Computed values

- IGZO [R3m, no. 160], Si at the Zn position, modeled as ordered, 1 x 10^20 defects per cm^3 of charge +2, ignoring phonon scattering by free carriers, mean over all directions: PBEsol (partly with r2SCAN force constants) + T-matrix and Boltzmann transport (remark: the same calculation in r2SCAN missed its lab check on dopants that give free carriers; the defect's scattering is probably a little low; the real, disordered material conducts heat much less well; probably a little high, from the phonon mesh) relative reduction in κph (300 K) 25 %, additional thermal resistivity at 300 K 15 m K/kW